Calculations on a trigonal CoPtCu4(10-10) slab (space group P-3m1, No. 164) (9.0 Å film) with WC yield a total magnetic moment per atom of 0.3 μ_B/atom. Calculations on the (010) surface of CrPt5 (space group Cmmm) (5.8 Å film) with HISS yield a total magnetic moment per atom of 0.6 μ_B/atom. With r²SCAN, we obtain for a monoclinic Tl2ReCl2Br4(001) slab (space group C2/m, No. 12) (17.7 Å film) (remark: not the ground state) a total magnetic moment per atom of 0.3 μ_B/atom. With HSE, we obtain for a hexagonal Co5Ge3(10-11) slab (space group P63/mcm, No. 193) (3.7 Å film) a total magnetic moment per atom of 1.1 μ_B/atom. Calculations on the (100) surface of CuNiO2 (space group C2/m) (7.2 Å film) with r²SCAN+rVV10 (remark: doubtful) yield a total magnetic moment per atom of 0.2 μ_B/atom. Calculations on Na3LiNpO5 (space group Cm) with PBEsol+SOC yield a total magnetic moment per atom of 0.1 μ_B/atom. Calculations on a 2D slab of monoclinic TaMn2S6 (space group C2/m, No. 12) (2 layers) with v2-sregTM (remark: doubtful: the k-mesh, or the interpolation on it, may be too coarse) yield a total magnetic moment per atom of 0.6 μ_B/atom. Calculations on a monoclinic SrCuMnTe3(010) slab (space group P21/m, No. 11) (6.2 Å film) with GGA-PBEsol yield a total magnetic moment per atom of 0.7 μ_B/atom. With HSE, we obtain for an orthorhombic Ir6CoGa5(001) slab (space group Immm, No. 71) (12.7 Å film) a total magnetic moment per atom of 0.2 μ_B/atom. Calculations on a cubic CrCo2Ge(110) slab (space group Fm-3m, No. 225) (6.0 Å film) with HSE yield a total magnetic moment per atom of 1.3 μ_B/atom. Calculations on a sheet of NbFe2Te3 (space group P21/m) (1 layer) with LDA yield a total magnetic moment per atom of 0.7 μ_B/atom. Calculations on a tetragonal Cu2ZrF8(101) slab (space group I422, No. 97) (9.4 Å film) with HISS yield a total magnetic moment per atom of 0.2 μ_B/atom. Calculations on a (10-10) film of La6GaSn2 (about 7 Å thick (on the ordered crystal's own axes), with Ce for the outermost La) with r²SCAN yield a total magnetic moment per atom of 0.8 μ_B/atom. With GGA-PBEsol, we obtain for hexagonal VPd3 (space group P63/mmc, No. 194) a total magnetic moment per atom of 0.3 μ_B/atom. With HSE, we obtain for an orthorhombic ZnVO3(001) slab (space group Pnma, No. 62) (10.1 Å film) a total magnetic moment per atom of 0.2 μ_B/atom. With r²SCAN, we obtain for the (110) surface of Cs2TlRuF6 (space group Fm-3m) (9.8 Å film) a total magnetic moment per atom of 0.1 μ_B/atom.